First-principles data

Calculations on a Ga atom (bonded to 4 O; 3.43 Å from the defect) at an O vacancy (charge +2; the missing O was bonded to 2 Ga and 2 Zn; nearest metals Ga at 2.2 Å, Ga at 2.4 Å, Zn at 2.5 Å, Zn at 2.8 Å and Ga at 3.4 Å) in a-GaZnO (Ga:Zn = 5:1) with HSE06 on r²SCAN geometries (remark: such values missed their lab check; a learned potential made the glass) yield a C_Q (e²qQ/h) of ⁷¹Ga of -19.5 MHz.
With r²SCAN+rVV10, we obtain for I/Ir(100) with 10.2 I atoms nm⁻² adsorbed on the originally clean surface (surface unit cell of 1.18 nm²) (remark: a rebuilt layer, which a real surface needn't reach) a Bader charge state (average net charge) of newly added I attached to 1 Ir of -0.19 e and a r(I-Ir), average bond length for added I atoms bonded to 1 Ir of 2.645 Å.
Calculations on Y on Ca's site next to a vacancy of Ca in CaF2 (space group Fm-3m) (in its lowest form at each charge) with HSEsol (remark: the supercell may bias an open shell's anisotropy; not checked against measurements) yield a minimum principal component of the elastic dipole tensor for q = 0 (positive = expansive) of -0.4 eV, a middle principal value of the elastic dipole tensor P_ij at q = 0 (positive = expands the crystal) of 4.8 eV and a largest eigenvalue of the defect force-dipole tensor at charge 0 (positive when the defect expands the lattice) of 5.0 eV.
With r²SCAN+rVV10, we obtain for a free-standing (001) film of 6 cation layers cut from monoclinic (P21/c) HfO2 (2×1 cell, bare, doped with 1 Zr for Hf per 53 Å² cell, dopants in the outermost cation layer) (remark: not checked against measurements) an average bond-vector distortion on doping, cation layer 1 counted from the dopant side of 0.02 Å, an average bond-vector distortion on doping, cation layer 2 counted from the dopant side of 0.01 Å, an average bond-vector distortion on doping, cation layer 3 counted from the dopant side of 0.00 Å, an average bond-vector distortion on doping, cation layer 4 counted from the dopant side of 0.00 Å, an average bond-vector distortion on doping, cation layer 5 counted from the dopant side of 0.00 Å and an average bond-vector distortion on doping, cation layer 6 counted from the dopant side of 0.00 Å.
Calculations on randomly placed Mg atoms on Cu sites in Cu (space group Fm-3m) (N_defects/N_sites = 25.0/100) with DFT (PBEsol) (remark: the lattice partly rebuilt itself on relaxing; a cell changed shape, which a film might not allow) yield an RMS atomic displacement from lattice sites of 0.27 Å and a largest principal strain against the perfect crystal at equal volume, in any cell, uncertain by up to 2 points of 11.6 %.
Calculations on a Si dangling bond (backed by three Si, a centre of the Pb family) with P in place of the Si near the interface of interface between SiO2 and Si(110) (z = 0.8 Å into Si, with z = 0 at interface 2) with HISS (remark: one site in one model; not checked against measurements) yield a passivation reaction energy (negative if exothermic) exchanging atoms with black P and Si (Fermi level at mid-gap of Si) of -1.53 eV.
With PW6B95-D3(BJ)//ωB97X-D3(BJ), we obtain for the vapor-phase conversion of MoH(O)2Br and SiH4 into MoH2(O)2 and SiH3Br by exchange of ligands (remark: not checked against measurements) an enthalpy of the singlet transition state relative to the separated reactants at 298 K of 77.3 kJ mol⁻¹.
With DFT-LDA, we obtain for nickel at the Σ3 (111) coherent twin boundary with a [1-10] tilt axis in fcc rhodium (substitutional at Rh site, 3.2 solute atoms/nm²) (remark: the functionals differ on the solute's moment) a Ni solute magnetic moment of 0.00 Bohr magnetons.